formula, symmetry, system, method, result
C49 HfGe2, -, "biaxially strained by -4.5% in the (010) plane, cell otherwise fixed", MACE-MPA-0 (machine-learned potential), "strain energy 87.83 meV per atom; average in-plane normal stress (+ tensile, − compressive) -20.50 GPa"
Y2ZrScSn4, No. 8, -, DFT (r2SCAN), DOS near E_F (about ±0.4 eV) 0.466 states/eV per atom; highest zone-center phonon frequency of the computed cell 206.3 cm⁻¹; energy relative to the composition-weighted average of YScSn2 and YZrSn2 in their Amm2 forms -3.206 meV per atom
PbB2GeO6, No. 148, -, DD-r²SCANH, computed lowest direct bandgap 7.256 eV
PbSiO4, No. 17, -, HSE12, computed lowest direct bandgap 3.541 eV